Calculated properties

anatase TiO2 with 1 Ce for Ti in 16 formula units, stress-free
functional: DFT (LDA)
remark: the same calculation in r2SCAN+rVV10 missed its lab check; the rutile cell can't hold a distortion that may lower it; these methods wrongly put other TiO2 phases below rutile
energy difference ΔE relative to the rutile structure: -21.1 meV per formula unit

H_O in a-InGaSnZnO (In:Ga:Sn:Zn = 2:1:1:2)
functional: HISS
remark: a learned potential made the glass; not checked against measurements; leaves out levels buried in the valence band; some of its traps are shallow in r2SCAN, and may ionise in a larger cell
SD over sites of the filled KS defect level, q = -1: 0.45 eV

one Re atom on a free-standing octahedral (1T) PtSe2 monolayer missing one Se atom from the upper face and a nearest Se atom from the lower face
functional: r2SCAN+rVV10
remark: this method missed its lab check; may not be converged
saddle-point energy for permeation relative to the free atom: -4.68 eV
relative energy of the pass-through transition state (zero: Re atom in its bulk): 3.28 eV

reaction PH* → H* + P* on Al/Cu-terminated θ-CuAl2(101)
functional: harmonic transition-state theory on r2SCAN+rVV10//rev-vdW-DF2
remark: the same calculation in rev-vdW-DF2 missed its lab check on barriers
decadic logarithm of the forward rate coefficient in s⁻¹ at 200 °C: 8.8
decadic logarithm of the forward rate coefficient in s⁻¹ at 300 °C: 9.5
decadic logarithm of the forward rate coefficient in s⁻¹ at 400 °C: 10.0
log10 of the reverse rate constant in s⁻¹ at 300 °C, per site at unit coverages: 6.6